Formula, Functional, Ge-F distance to the leaving ligand in the reactant [Å], Total Wiberg-Mayer bond order to the leaving ligand, Relaxed force constant of the bond that breaks [N/m], Bader charge on the leaving ligand in the reactant [e], Electronic dissociation energy to unrelaxed fragments [kJ/mol]
gas-phase reaction GeF4 → GeF3 + F, PBE0-D3(BJ), 1.686, 0.72, 540, -0.68, 511